Simulation summary

LiAgAl2S4 (I-4) | GGA-PBEsol | static dielectric constant: 7.6